Computed values

At the r2SCAN level, YbRuIrGe2 in I-4m2 shows a nearest neighbours (Ir–Ge) of 2.43 Å, a nearest neighbours (Ru–Ge) of 2.43 Å and a nearest neighbours (Yb–Ge) of 3.23 Å. At the HSE06 level, double perovskite La2O6PtZn shows a computed band gap of 3.35 eV. At the r2SCAN level, Cr5MnNb6 in Immm shows a nearest neighbours (Nb–Cr) of 2.67 Å and a nearest neighbours (Nb–Mn) of 2.67 Å. According to r2SCAN, F5PdRu in P-1 has a mean Bader basin volume (Pd) of 17.4 Å³, a mean Bader basin volume (Ru) of 11.6 Å³ and a mean Bader basin volume (F) of 13.6 Å³. At the r2SCAN level, FeHf3Ni2 in Cmmm shows a net magnetic moment of 0.23 μB/atom. According to r2SCAN, Ca2K2O7Si2 in P-31m has a mean Bader charge (K) of 0.85 e, a mean Bader charge (Ca) of 1.60 e, a mean Bader charge (Si) of 3.30 e and a mean Bader charge (O) of -1.64 e. According to r2SCAN+rVV10, AgSbTe3Tl in P21/m has a states at Fermi level with spin-orbit coupling of 0.42 per eV per atom. At the r2SCAN level, AuB2Nb4S in P-6m2 shows an interband ε2 (0.5 eV) of 39, an interband ε2 (0.75 eV) of 37, an interband ε2 (1 eV) of 32, an interband ε2 (1.25 eV) of 31, an interband ε2 (1.5 eV) of 37 and an interband ε2 (2 eV) of 14.